Calculated properties

| crystal | case | theory | remark | result |
|---|---|---|---|---|
| F loss from WOF₄* to give WOF₃* and F* on the Si-terminated (112) facet of tetragonal-phase WSi₂ already carrying 5.6 I adatoms per nm² | 1.24 nm² cell | rev-vdW-DF2 | this method missed its lab check on clean surfaces' barriers; the surface itself rearranges; the layer has a lower arrangement that the search missed; the layer rearranges into a higher form than its reference, and a lower one may exist; may include a further rebuilding of the surface | barrier height from the adsorbed reactant to the transition state 1.09 eV |
| the reaction Rh(CH2CHCH2)(CO)* → Rh(CH2CHCH2)* + CO* on Si-terminated MnP-type RhSi(011) (axes b < a < c) precovered with 6.3 Cl per nm² | 1.58 nm² cell | rev-vdW-DF2 | this method missed its lab check on clean surfaces' barriers; the barrier may be far too high, as the path may not begin at the reactant's lowest pose | barrier height from the adsorbed reactant to the transition state 1.00 eV; activation energy of the reverse reaction from the separately adsorbed products 1.12 eV |
| *N₂H₄ → *NH₂NH + *H on Mo(321) predosed with fluorine to 10.8 atoms nm⁻² | 1.11 nm² cell | RPBE//rev-vdW-DF2 | the layer rearranges into a higher form than its reference, and a lower one may exist | barrier height from the adsorbed reactant to the transition state 0.96 eV |
| reaction Mo(CH3C(CH2)(CH3)N)((CH3)3CN)(N(CH3)2)2* → Mo((CH3)3CN)(N(CH3)2)2* + CH3C(CH2)(CH3)N* on Mo/N-terminated β-Mo2N(001) | - | RPBE//rev-vdW-DF2 | - | barrier height from the adsorbed reactant to the transition state 1.09 eV |